Computed values

We ran ωB97M-V//r2SCAN+rVV10 on the reaction Ru(dmbd)(CO)3 → Ru(dmbd)(CO)2* + CO (Ru(dmbd)(CO)3 = tricarbonyl(2,3-dimethylbutadiene)ruthenium) on surface-hydroxylated (-111)-oriented monoclinic HfO2 carrying 2.3 terminally bound and 2.3 bridged OH per nm² (1.31 nm² supercell) (remark: not checked against measurements) and found that its reaction energy (from the separated reactants to the adsorbed products) is -0.58 eV, its reaction energy (from the separated reactants to the separated products) is 0.03 eV and its desorption energy of the gaseous product is 0.60 eV.